Simulation summary

crystal	symmetry	system	method	remark	result	expt.
orthorhombic GeSi5	Pmma, No. 51	at 3 GPa	PBE	-	lattice constant a 11.59 Å; lattice constant b 3.862 Å; lattice constant c 5.452 Å; density 2.900 g/cm³; mean distance to the nearest neighbour 2.352 Å; shortest distance from Ge to its first shell of neighbours 2.390 Å	-
Fe2SSe	-	atomically thin sheet, -1.5% uniaxial strain along a shortest lattice vector	PET-OMat-S+D3(BJ) (machine-learned potential)	-	energy relative to the unstrained cell 1.079 meV/atom; uniaxial stress, positive in tension -0.701 N/m	-
normal spinel manganese gallium oxide	-	-	PBEsol+U	-	mean electron effective mass 0.27 electron masses	-
monoclinic Rb8GaNbO8	C2/m, No. 12	-	SevenNet-l3i5 (machine-learned potential)	without LO-TO splitting	highest zone-center phonon frequency 721 cm⁻¹	-
rhombohedral As2GaAl2N5	R3m, No. 160	-	PBEsol	-	density 4.421 g/cm³; mean distance to the nearest neighbour 1.931 Å; lattice constant a 3.126 Å; lattice constant c 45.75 Å; mean distance from the As site to its 4 nearest neighbours 2.278 Å	-
Pb3As2O8	C2	-	PBEsol	-	formation energy -1.4 eV per atom	Pb3As2O8 (phase not stated): formation enthalpy = -1780.2 kJ/mol, or -1.4193 eV/atom (single crystal, 298.15 K)
cubic CaMgGe	F-43m, No. 216	-	HSEsol	-	theoretical smallest direct gap 1.698 eV	-
rhombohedral silver antimony disulfide	R3m, No. 160	-	PBEsol	without LO-TO splitting	highest zone-center phonon frequency 324 cm⁻¹	-
cubic GdPt4In	F-43m, No. 216	-	rSCAN	-	density of states within about 0.2 eV of the Fermi level 0.517 states/eV per atom; spin polarisation near the Fermi level 6.20 %; largest spin moment on one atom 6.784 μB	-
ScInSi2O7	C2/c	-	MACE-MPA-0 (machine-learned potential)	-	formation energy -2.9 eV per atom	-
monoclinic MgCdCo2O4	Pm, No. 6	-	PBEsol	-	largest spin moment on one atom 2.508 μB	-
orthorhombic MnCuCoNi5	Pmmm, No. 47	-	SevenNet-0 (machine-learned potential)	-	shear modulus (Hill average) 50.53 GPa; Young's modulus (Hill average) 136.1 GPa; Poisson's ratio (Hill average) 0.347; longitudinal speed of sound in a polycrystal 4.950 km/s; transverse speed of sound in a polycrystal 2.395 km/s; elastic Debye temperature 359.3 K	-